DFT results

Q: What does PBE+D3(BJ) give for a Cd(Ga) center in ordered Ga₀.₂₅Al₀.₇₅As₀.₅Sb₀.₂₅P₀.₂₅ (Pm, monoclinic) (1 in 4) (remark: doubtful: it includes the strain energy of another functional's geometry)?
A: The substitution energy is 0.98 eV.

Task: estimate the LDA result for a Ga(Sn) center in ordered Sn₀.₂₅Si₀.₇₅ (P3m1, trigonal) (1 in 9).
Answer: substitution energy -0.29 eV

Task: estimate the PBE+D3(BJ) result for a Pt(Cu) center in copper dialuminide (I4/mmm, tetragonal) (1 in 9).
Answer: substitution energy -1.72 eV

Q: What does SevenNet-l3i5 (machine-learned potential) give for Ta substituting for Hf in HfFe2 (Fd-3m) (1 in 8)?
A: The substitution energy is 0.49 eV.

Task: estimate the r²SCAN result for a Si(Al) center in ordered Ga₀.₅Al₀.₅P (I4̄2d, tetragonal) (1 in 8) (remark: doubtful: it includes the strain energy of another functional's geometry).
Answer: substitution energy 2.02 eV

Q: What does r²SCAN give for an In(Cd) center in cadmium(II) sulfide (R3m, rhombohedral) (under -0.75% of biaxial strain in the (111) plane, 1 in 16)?
A: The substitution energy is 0.97 eV.

Task: estimate the RPBE result for a Te(As) center (site 2 of 2) in ordered GaSb₀.₅As₀.₅ (Pmm2, orthorhombic) (1 in 6) (remark: doubtful: it includes the strain energy of another functional's geometry).
Answer: substitution energy 0.36 eV

Q: What does r2SCAN+rVV10 give for a Sn(Hf) center in t-hafnium dioxide (under +0.75% of biaxial strain in the (001) plane, 1 in 8) (remark: doubtful: it includes the strain energy of another functional's geometry)?
A: The substitution energy is 6.18 eV.

Q: What does r²SCAN give for a N(O) center (site 6 of 6) in β′-molybdic oxide (1 in 24) (remark: doubtful: the cells may differ in a second way, such as a distortion that only some of them made, so their differences needn't come from the stated change)?
A: The substitution energy is 4.75 eV.

Q: What does PBE give for Sn substituting for Nb (next to 3 C and 3 N) in TaNb2CN2 (P3m1) (1 in 8)?
A: The substitution energy is 4.91 eV.

Q: What does r2SCAN+D3(BJ) give for a Si(B) center (site 1 of 4) in B₁₂AsP (R3m, rhombohedral) (1 in 48) (remark: doubtful: it includes the strain energy of another functional's geometry)?
A: The substitution energy is 4.12 eV.

Q: What does PBE give for V substituting for Ta in HfTa2C3 (C2/m) (1 in 10)?
A: The substitution energy is 0.82 eV.

Task: estimate the MACE-MPA-0 (machine-learned potential) result for a Ga(Ge) center in ordered Ge₀.₅Si₀.₅O₂ (P2₁2₁2, orthorhombic) (1 in 4).
Answer: substitution energy 0.54 eV

Task: estimate the MACE-MPA-0 (machine-learned potential) result for a Si(As) center (site 2 of 5) in In₄Ga₂PAs₅ (P3m1, trigonal) (1 in 15).
Answer: substitution energy 1.19 eV

Q: What does PET-OMat-S (machine-learned potential) give for a Bi(Se) center in ordered CdS₀.₅Se₀.₅ (P3m1, trigonal) (1 in 9)?
A: The substitution energy is 2.57 eV.

Task: estimate the MACE-MPA-0+D3(BJ) (machine-learned potential) result for a Te(S) center (site 2 of 7) in ordered W₀.₅Mo₀.₅S₁.₇₅Se₀.₂₅ (P3m1, trigonal) (1 in 28).
Answer: substitution energy 1.65 eV